InAlTe3 [C2/m, #12]
functional: r²SCAN+D3(BJ)
mean first-shell distance at the Te site: 2.797 Å

NbTe2Cl2 [C2/m]
functional: r²SCAN+D3(BJ)
mean first-shell distance at the Te site: 2.644 Å

SnWMoTe6 [Cm]
functional: r²SCAN+rVV10
mean first-shell distance at the Te site: 2.825 Å

LaHTe2 [P21/m, #11]
functional: r²SCAN
mean first-shell distance at the Te site: 2.924 Å

Na2TiCrTe4 [P2/m, #10]
functional: r²SCAN
mean first-shell distance at the Te site: 2.947 Å

CsRbH2Te2 [Pm]
functional: r²SCAN
mean first-shell distance at the Te site: 1.668 Å

Sc2Ge2Te7 [C2/m, #12]
functional: r²SCAN
mean first-shell distance at the Te site: 2.628 Å

Y2BiSbTe6 [Pm, #6]
functional: r²SCAN
mean first-shell distance at the Te site: 3.146 Å

Y3Ag4InTe8 [C2/m]
functional: PBEsol
mean first-shell distance at the Te site: 2.594 Å

LaAuTe2 [C2/m, #12]
functional: r²SCAN
mean first-shell distance at the Te site: 2.605 Å

MgCd2BeTe4 [Pm]
functional: r²SCAN
mean first-shell distance at the Te site: 2.701 Å